{"formula": "RbSnH3", "sg": "#160", "xc": "r²SCAN+rVV10", "formation energy [eV per atom]": -0.08}
{"formula": "CaAgVO4", "sg": "Pnma", "xc": "r2SCAN", "magnetic moment [μB per atom]": 0.00}
{"formula": "2H-MoSe2", "sg": "P63/mmc", "xc": "r²SCAN+D4", "magnetic moment [μB per atom]": 0.00}
{"formula": "BeCdAs4", "sg": "F222", "case": "(010) surface", "xc": "r2SCAN", "surface energy [J/m²]": 0.34}
{"formula": "Sc2BiO", "sg": "#129", "xc": "r2SCAN", "shear modulus [GPa]": 38, "Young's modulus [GPa]": 100}
{"formula": "Cd2Se7O16", "sg": "#1", "xc": "r2SCAN", "density [g/cm³]": 4.25, "energy above competing phases [meV/atom]": 58, "cohesive energy [eV/atom]": 3.43}
{"formula": "NaAgCu2O4", "sg": "#12", "xc": "HSE06", "computed least direct gap [eV]": 1.92, "density [g/cm³]": 5.41, "energy above competing phases [meV/atom]": 60}
{"formula": "SrPtH4", "sg": "#123", "xc": "r²SCAN+rVV10", "density [g/cm³]": 6.26, "energy above competing phases [meV/atom]": 171, "cohesive energy [eV/atom]": 3.36}